DFT results

With LDA, we obtain for Ge<sub>4</sub>MoSi<sub>4</sub>Ti<sub>2</sub>W (No. 5) (remark: doubtful: it includes the strain energy of another functional's geometry) a mixing enthalpy with respect to C2 TiMoGe<sub>2</sub>Si<sub>2</sub> and C2 TiWGe<sub>2</sub>Si<sub>2</sub> of -0.568 meV atom⁻¹.